Computed values

Zn4SeS3 (P-43m), Li on Zn's site, an ordered alloy by r2SCAN meta-GGA -> unpaired electron count at charge 0 1, unpaired electron count at charge -1 0.0
isolated ZnO(0001) slab of 6 cation planes built from the P6_3mc wurtzite phase, (2×2) surface cell, NH₂⁻ on the positive face and H⁺ on the negative face, 3 of each added per 36 Å² by LDA on r²SCAN+rVV10 geometries (remark: not checked against measurements; the relaxation didn't fully converge; unsure, as the film's gap is nearly or fully closed in r2SCAN+rVV10; includes the effect of the field from its faces' net charge) -> slab energy in excess of the bulk crystal and free NH₃ at 0 K, divided by the total area of both surfaces 0.915 J m-2, total energy minus the energies of bulk wurtzite (B4, P63mc) and isolated NH₃ at 0 K 172.0 meV per cation
Ag monomer on Al(100) by RPBE (remark: the same calculation in r2SCAN+rVV10 missed its lab check on barriers) -> adatom migration barrier for hopping in the most favorable direction 0.490 eV, exchange diffusion barrier with a surface atom 0.477 eV
Ge(100)-(2×1), with one SH and one H on each dimer, and every SH on the same side of the row, etch step (*Ge)2(*GeH)Ge(SH) + HF(g) → (*Ge)2(*GeH)GeF + H2S(g) (HF replacing SH), at the Ge that starts bonded to S at 2.27, Ge at 2.45, Ge at 2.46 and Ge at 2.51 Å, whose 2.27 Å bond breaks, 1.28 nm² cell by r²SCAN+rVV10 (remark: its k-points omit Γ, so the gap may be too wide) -> slab HOMO energy vs. vacuum before the reaction step -5.39 eV, vacuum-aligned LUMO level of the starting slab -4.02 eV, highest occupied energy level of the slab relative to vacuum after the reaction step and removal of any gaseous product -5.46 eV
α-Al₂O₃, lanthanum–hafnium complex (La(Al)–Hf(Al)), charge +1, atom: O with 3 Al at 1.85 to 2.03 Å and 1 Hf at 2.01 Å, 2.0 Å from the defect by r²SCAN ΔSCF (remark: such values missed their lab check) -> binding-energy shift of the O 1s photoemission peak from its position in the defect-free material 0.46 eV, initial-state component of the oxygen 1s XPS chemical shift, referenced to the defect-free host 0.68 eV, final-state contribution to the O 1s core-level shift relative to the perfect crystal -0.22 eV
Ta₂N (P3̄1m, no. 162), Cᵢ migration, resting configuration: C substituting for N, displaced N atom pushed off its site, maximum-diffusivity direction within the (001) plane, P_CH₄ = P_H₂ = 1 bar, dilute solution assumed, no compound formed by PBEsol + harmonic transition-state theory on rescaled r²SCAN geometries and vibrations (remark: not checked against measurements; the lowest interstitial has a host atom off its site, which may take a high barrier to reach; in the undisturbed crystal it would dissolve less, bind to vacancies more strongly and perhaps move faster; reaching this path from the most stable site may cost more; beyond the dilute limit, so only a formal value) -> base-10 logarithm of the permeability in atoms per meter per second at 400 °C -2.4, base-10 logarithm of the permeability in atoms per meter per second at 800 °C 8.7
C on O's site with added H near the interface of amorphous HfO2 on amorphous InGa3Zn2O8, 1.9 Å into the amorphous InGa3Zn2O8 from interface 1 by HSE06 hybrid DFT (remark: one site in one model) -> M_tot (spin) for charge state +1 0.00 μ_B
a shorted capacitor of tetragonal (P4mm) PbZr0.5Ti0.5O3 (001) between O-ended RuO2(101) electrodes, 11 cation planes thick, ending in (Zr,Ti)O2, ordered alloy, rutile RuO2 strained to fit the film, abrupt single-domain model, planes counted from the interface that the polarization points away from by r²SCAN+rVV10 (remark: not checked against measurements; the electrode is strained by up to 5.5%; an electrode reconstructed) -> out-of-plane polar shift between the cation and anion sublattices at cation layer 7 0.27 Å, out-of-plane polar shift between the cation and anion sublattices at cation layer 8 0.35 Å, out-of-plane polar shift between the cation and anion sublattices at cation layer 9 0.29 Å, out-of-plane polar shift between the cation and anion sublattices at cation layer 10 0.32 Å, out-of-plane polar shift between the cation and anion sublattices at cation layer 11 0.18 Å